According to r²SCAN+rVV10//rev-vdW-DF2, CH3NCH2 on Si-terminated NiSi2(111) (remark: the same calculation in rev-vdW-DF2 missed its lab check on binding energies) has a harmonic-oscillator adsorption free energy at 10 Pa, 200 °C of -0.17 eV, a harmonic-oscillator adsorption free energy at 10 Pa, 300 °C of 0.10 eV and a harmonic-oscillator adsorption free energy at 10 Pa, 400 °C of 0.36 eV.